Computed values

Formula  Symmetry  Theory  Result
KGdGeSe4  P21  HSE06  calculated minimum vertical gap between the valence and conduction bands 2.59 eV
MoWTe2Se2  P3m1  HSE06  calculated minimum vertical gap between the valence and conduction bands 1.50 eV; calculated E_gap with SO coupling 0.93 eV; calculated lowest direct bandgap including spin-orbit interaction 1.19 eV
HgCoBr4  P-42c  HSE06  calculated minimum vertical gap between the valence and conduction bands 2.85 eV; calculated E_gap with SO coupling 2.81 eV
lithium barium orthophosphate  P31c  HSE06  calculated minimum vertical gap between the valence and conduction bands 6.37 eV; calculated E_gap with SO coupling 6.35 eV
PuSrO2I  P21/m  r2SCAN+rVV10  calculated minimum vertical gap between the valence and conduction bands 1.01 eV; calculated E_gap with SO coupling 0.76 eV
RhSeBr  P21/m  HSE06  calculated minimum vertical gap between the valence and conduction bands 1.82 eV; calculated E_gap with SO coupling 1.72 eV
SnSr3Br4F4  P4mm  HSE06  calculated minimum vertical gap between the valence and conduction bands 4.29 eV; calculated E_gap with SO coupling 3.74 eV; calculated lowest direct bandgap including spin-orbit interaction 4.21 eV
TiScRbBr6  C2/c  HSE06  calculated minimum vertical gap between the valence and conduction bands 2.21 eV